Crystal, Symmetry, System, Functional, Calculated E_gap [eV], measured
RbZnI3, C2/m, -, HSEsol, 4.1, -
cesium rubidium cadmium phosphide (CsRbCd2P2), "P-3m1, #164", "(11-20) surface, 6.6 Å film", HISS, 1.5, -
CaNbO4, P-1, "(110) surface, 7.5 Å film", HSE06, 4.5, -
YbPt3, Pm-3m, "(111) surface, 4.7 Å film", HSE06, 0.0, -
Bi2Ti2O7, C2/m, -, HSE06, 3.8, "Bi2Ti2O7 (pyrochlore, Fd-3m): band gap = 2.8 eV (approximate)"
nickel tin antimonide (Ni2SnSb), "Pmmn, #59", -, MS1, 0.0, -
hafnium nickel silicide (Hf2NiSi3), "Fmmm, #69", -, PBEsol, 0.0, -
sodium gallium germanide (Na5GaGe2), "P21/m, #11", "(001) surface, 8.1 Å film", HSE06, 0.6, -